Simulation summary

r2SCAN gives AuPtRh₂Mg₄(101̄0) surface (R3̄m) (6.4 Å slab) a mean nearest-neighbour distance of 2.617 Å, a slab thickness between the outermost nuclei of 5.316 Å and a shortest nearest-neighbor distance of 2.459 Å. r2SCAN gives Al₂Cu₃Pt₂(112̄0) surface (R3m) (4.1 Å slab) a mean nearest-neighbour distance of 2.507 Å, a slab thickness between the outermost nuclei of 2.955 Å and a shortest nearest-neighbor distance of 2.437 Å. PBEsol gives a neutral Ga-on-Sr antisite (Ga_Sr) in Ga₂AuRhSr (P4/nmm) (pure-element reservoirs, 30-atom supercell) an E_f of 2.55 eV. r2SCAN gives AuPdZr₄(110) surface (P4/mmm) (7.0 Å slab) a surface energy of 1.86 J m-2.